tetragonal Ga2 Mg1 Zr1 (No. 123); DFT-r2SCAN; formation energy: -0.49 eV atom⁻¹
monoclinic Cl2 Nd2 O7 Ta2 (No. 12); DFT-r2SCAN; formation energy: -3.28 eV atom⁻¹